We ran r2SCAN ΔSCF on r2SCAN+rVV10 geometries on a surface Cu atom (bonded to 7 Cu, and to Cl of the adsorbate; 0.1 Å above the adsorbate-free surface's top heavy atom; one of 4 alike) beside the adsorbed product of the step MoCl5 → MoCl4* + Cl* on bare Cu(110) (coverage 0.93 per nm²) (remark: its lab check passed, but had no case like this; the product may have lower forms) and found that its core-level Cu 2p3/2 binding energy (from the Fermi level, calibrated to one measured line) is 932.44 eV, its core-level Cu 2p3/2 binding-energy shift (relative to the substrate's own line) is -0.36 eV, its initial-state part of the Cu 2p3/2 shift (relative to the substrate's own line) is -0.67 eV and its final-state (screening) part of the Cu 2p3/2 shift (relative to the substrate's own line) is 0.31 eV.

We ran r2SCAN ΔSCF on r2SCAN+rVV10 geometries on a surface Cu atom (bonded to H and O; 0.9 Å below the adsorbate-free surface's top heavy atom) beside reacted SiH2(NEt2)2 (split into C8H21N2Si (on Cu and O) and H (on Cu)) on bare Cu2O(111) (coverage 0.81 per nm²) (remark: its lab check passed, but had no case like this; another termination may be more stable; the surface is metastable, as it has a lower form; includes a rearrangement of the slab; its calibration, in a metal, may not carry over; other products may be lower; less sure for a transition metal in a compound) and found that its core-level Cu 2p3/2 binding energy (from the vacuum level of the adsorbate-free surface, calibrated to one measured line) is 937.87 eV.